{"compound": "Nb₂Cr₂CN", "space_group": "P4mm", "system": "Co-on-Cr substitution (next to 1 N), 1 in 8", "method": "LDA", "density of states within about 0.4 eV of the Fermi level [states/eV per atom]": 0.567, "spin polarisation near the Fermi level [%]": -1.63, "net spin moment of the cell [μB]": 0.900, "largest spin moment on one atom [μB]": 0.532}
{"compound": "LiCrSSe (11-20)", "space_group": "R3m", "system": "7.2 Å film", "method": "PBE", "net magnetic moment [μB per atom]": 0.75}
{"compound": "KSb₂ (0 1 0)", "space_group": "C2/m", "system": "6.3 Å film", "method": "PBE+D3(BJ)", "electron affinity [eV]": 2.35}
{"compound": "Ge₂Si", "space_group": "P3m1", "system": "neutral Si vacancy (site 2 of 2), 24-atom cell", "method": "LDA", "net spin moment of the cell [μB]": 0.000, "largest spin moment on one atom [μB]": 0.000}
{"compound": "CsRb₃I₂Br₂", "space_group": "I4/mmm", "method": "MS2", "remark": "doubtful: it includes the strain energy of another functional's geometry", "formation energy [eV per atom]": -1.80}
{"compound": "Ta₃B₄", "space_group": "Immm", "system": "Ti-on-Ta substitution (12-fold site), 1 in 15", "method": "SCAN", "density of states within about 0.4 eV of the Fermi level [states/eV per atom]": 0.249}
{"compound": "SnGeSi₁₀", "space_group": "Pm", "method": "r2SCAN", "mean electron effective mass [electron masses]": 0.26}
{"compound": "NiAs-type SnCu", "system": "neutral Cu vacancy, 32-atom cell", "method": "PBEsol", "density of states within about 0.4 eV of the Fermi level [states/eV per atom]": 0.315}
{"compound": "ordered KI₀.₇₅Cl₀.₂₅", "space_group": "Pm-3m", "method": "PBEsol", "density [g/cm³]": 2.928, "mean distance to the nearest neighbour [Å]": 3.437, "lattice constant a [Å]": 6.873, "mean distance from I to its 6 nearest neighbours [Å]": 3.437, "mean distance from Cl to its 6 nearest neighbours [Å]": 3.437}
{"compound": "MnAu4", "space_group": "I4/m", "system": "(110) surface, 9.1 Å film", "method": "PET-OMat-S (machine-learned potential)", "surface energy [J/m²]": 1.00}
{"compound": "L10 PtZn", "space_group": "P4/mmm", "system": "(110) surface, 18.3 Å film", "method": "revPBE", "remark": "doubtful: it includes the strain energy of another functional's geometry", "surface energy [J/m²]": 1.47}
{"compound": "TaW2", "space_group": "P-3m1", "system": "(10-10) surface, 7.9 Å film", "method": "PET-MAD-S 1.6 (machine-learned potential)", "surface energy [J/m²]": 3.57}
{"compound": "FeCoSi", "space_group": "P-3m1", "system": "Ga substituting for Fe (site 2 of 2), under -1.2% of biaxial strain in the (0001) plane (on the ordered crystal's own axes), 25% Ga", "method": "PBE", "mean distance from the doped site to its 14 nearest neighbours [Å]": 2.603, "change in volume per atom [%]": 1.162}
{"compound": "Ti2WMoSi4", "space_group": "Pmm2", "method": "r2SCAN", "lattice constant a [Å]": 3.116, "lattice constant b [Å]": 7.851, "lattice constant c [Å]": 4.785}
{"compound": "HfNbCN", "space_group": "P4/mmm", "method": "PET-OMAD-S (machine-learned potential)", "formation energy [eV per atom]": -1.27}
{"compound": "ordered In₀.₅Al₀.₅Sb (1 1 0)", "space_group": "I-42d", "system": "6.7 Å film", "method": "HSE06@PBE", "theoretical smallest direct gap [eV]": 0.858}